We ran WC on SnZrPb2O6 [P4/mmm, tetragonal] and found that its electron effective mass is 0.31 m_e.
When Li2S [Pn-3m] is calculated with r2SCAN+D3(BJ), the electron effective mass is 0.42 m_e.
We ran rev-vdW-DF2 on h-BN [P63/mmc] (-2.4% uniaxial strain along [1-100], other dimensions held) and found that its electron effective mass is 0.53 m_e.
We ran r²SCAN on SnC3O8 [C2, monoclinic] and found that its electron effective mass is 0.71 m_e.
When AlGaAs2 [P3m1, trigonal] (at p = 2 GPa) is calculated with PBE+D3(BJ), the electron effective mass is 0.11 m_e.
When SnGe3S4 [Pm] (on the lattice of SnGe3Se4) is calculated with PBE, the electron effective mass is 0.34 m_e.
When AlGaIn2S6 [P-6m2, hexagonal] is calculated with revPBE+D3(BJ), the electron effective mass is 0.09 m_e.
We ran PBEsol on SnC [P63mc] (+3% shear strain between [1-100] and [11-20]) and found that its electron effective mass is 0.08 m_e.
We ran PBE on KAsF6 [R-3, rhombohedral] and found that its electron effective mass is 0.89 m_e.
We ran PBEsol on InGaO3 [R-3] (+1% biaxial strain in the (0001) plane, other dimensions held) and found that its electron effective mass is 0.17 m_e.
When a 2D sheet of TiZrPtS6 is calculated with GFN1-xTB (tight binding) (remark: doubtful), the electron effective mass is 3.69 m_e.
We ran GLLB-SC on a sheet of Sc2SeTe2 (+2.4% uniaxial strain in its plane, at right angles to a shortest lattice vector, other dimensions held) (remark: doubtful) and found that its electron effective mass is 0.50 m_e.
When GaAl3N4 [P-43m] is calculated with LDA, the electron effective mass is 0.40 m_e.
We ran PBE on ZrHfO4 [P21/m, monoclinic] (biaxial ε_∥ = -1.5%, (010) plane) (remark: doubtful: the differences between the cells may be largely numerical noise or rounding) and found that its electron effective mass is 0.85 m_e.
When AlYN2 [I41/amd, tetragonal] is calculated with PBEsol, the electron effective mass is 0.33 m_e.
We ran LDA on Al4PAs3 [Pmm2, orthorhombic] (biaxial ε_∥ = +1%, (001) plane) (remark: doubtful) and found that its electron effective mass is 0.30 m_e.